Zn3Ag in Cmmm | PBEsol | volume 14.6 Å³/atom
Ta3In in P4/mmm, +1.2% biaxial strain parallel to (100) | mBEEF | volume 18.5 Å³/atom
Rb2AgNbO4 in I-42m | TM | volume 20.3 Å³/atom
Mg4InGaNb2N8 in Pm | PBEsol | volume 13.1 Å³/atom